First-principles data

Compound & Symmetry & Case & Functional & Remark & min. internuclear distance [Å] \\
\hline
monoclinic hafnium oxide & - & - & DFT (PBEsol) & - & 2.029 \\
α-bismuth oxide & No. 14 & - & DFT (PBEsol) & - & 2.158 \\
KAg$_3$Se$_2$ & No. 12 & - & DFT (PBE) & - & 2.625 \\
Mg$_2$CdHgTe$_4$ & No. 8 & - & DFT (PBE) & - & 2.812 \\
double perovskite La$_2$CoRuO$_6$ & - & - & DFT (PBE) & - & 2.013 \\
LiH & Fm-3m & (110) surface, 5.6 Å film & DFT (PBEsol) & doubtful & 1.884 \\
CoNiCu & No. 12 & - & DFT (PBEsol) & - & 2.353 \\
NbVAs4 & Cm & - & DFT (PBE) & - & 2.483 \\
InAl$_2$AsBi$_2$ & No. 8 & - & DFT (r2SCAN) & - & 2.465 \\
MoP$_2$ (molybdenum diphosphide) & No. 12 & - & DFT (PBE) & - & 2.211 \\
Ag$_2$CuSn & No. 11 & - & DFT (PBE) & - & 2.746 \\
Mg3ZnCd2Te6 & Cm & - & DFT (r2SCAN) & - & 2.664 \\
TaNO & No. 12 & - & DFT (PBEsol) & - & 1.911 \\
Fe$_2$Ni & No. 12 & - & DFT (PBEsol) & - & 2.447 \\
ordered In$_{0.75}$Ga$_{0.25}$As & No. 8 & - & DFT (PBEsol) & - & 2.455 \\
ordered PdTe$_{0.5}$S$_{1.5}$ & No. 4 & - & DFT (PBE) & - & 2.400 \\
NiWO4 & P2/c & - & DFT (PBEsol) & - & 1.823 \\
Li$_3$Zn$_2$SbO$_6$ & No. 12 & - & DFT (LDA) & - & 1.990 \\
SnPtTe$_4$ & No. 12 & - & DFT (PBEsol) & - & 2.713 \\
TaNbAl6 & C2/m & - & DFT (PBEsol) & - & 2.704 \\
β-gold monoselenide & - & - & DFT (PBEsol) & - & 2.447 \\
Sn3SeTe2 & C2/m & - & DFT (r2SCAN) & - & 3.027 \\
TiIrSi$_2$ & No. 11 & - & DFT (PBEsol) & - & 2.424 \\
NiPt & C2/m & - & DFT (PBE) & - & 2.599 \\